Simulation summary

| formula | space group | system | method | remark | result | measured |
|---|---|---|---|---|---|---|
| InTe | I4/mcm | (101) surface, 10.8 Å film | DFT-r2SCAN | - | workfunction 4.23 eV | - |
| KNbO3 | Pm | neutral V_O defect (6-fold site), relative to the pure elements, supercell of 30 atoms | RPBE | doubtful: it includes the strain energy of another functional's geometry | E_f 3.90 eV | - |
| SnGe5 | Imm2 | +1.6% biaxial strain in the (100) plane ({110} of the parent cubic lattice) | DFT-PBE | - | DOS within ~0.4 eV of E_F 0.068 states/eV per atom | - |
| eta-TiNi3 | P6_3/mmc | - | DFT-PBEsol | - | DOS within ~0.4 eV of E_F 0.319 states/eV per atom | - |
| zinc-blende InAs | F-43m | neutral In interstitial, 32-atom cell, In-rich | PET-OMat-S (machine-learned potential) | - | E_f 1.94 eV | - |
| wurtzite GaN | P63mc | (10-10) surface, 8.4 Å film | DFT-PBE | - | ionization potential 5.65 eV | GaN (P63mc): ionisation energy 7.5 eV (p-type; sum of electron affinity and band gap) |
| Al3As2Sb | Imm2 | (100) face, slab thickness = 6.2 Å | DFT-PBEsol | - | electron affinity χ 5.12 eV | - |
| TiSiN2O | P2_1 | - | MACE-MPA-0 (machine-learned potential) | - | G_Hill 32.29 GPa; VRH Young's modulus 83.64 GPa; Hill-averaged Poisson ratio 0.295 | - |
| Al2PAs | Cm | under -3.6% of biaxial strain in the (11-20) plane ({110} on the underlying cubic axes) | DFT-r2SCAN | - | computed widest band gap in the vicinity of the Fermi level 1.107 eV; computed energy of the lowest unoccupied state relative to the highest occupied state 1.107 eV | - |
| Sn | Fm-3m | (111) surface, 8.2 Å film | DFT (LDA) | - | workfunction 3.93 eV | Sn (phase not stated): work function 4.42 eV (polycrystal, not well substantiated, contact potential difference) |
| LiInTi2O6 | R3 | neutral V_Ti defect (site 1 of 2), relative to the pure elements, supercell of 40 atoms | PET-OMat-S (machine-learned potential) | - | E_f 13.96 eV | - |
| ordered InSe0.5S0.5 | Cm | - | PBE+D3(BJ) | - | volume 27.8 Å^3/atom | - |
| Cr2In | I4/mmm | (110) face, slab thickness = 8.5 Å | DFT (LDA) | - | workfunction 4.87 eV | - |
| CoPtAl2 | P4/mmm | (110) face, slab thickness = 6.4 Å | PET-OMat-S (machine-learned potential) | - | surface energy γ 1.35 J/m^2 | - |
| Ga4Te2SeS | P3m1 | neutral Se-on-Te antisite (site 3 of 4), 48-atom cell, from the pure elements | PBE+D4 | doubtful: it includes the strain energy of another functional's geometry | E_f -0.61 eV | - |
| akimotoite (MgSiO3) | R-3 | - | PBE+D3 | - | computed band gap 5.78 eV | MgSiO3 (enstatite, Pbca): band gap 8.8 eV (300 K, normal-incidence specular reflectance) |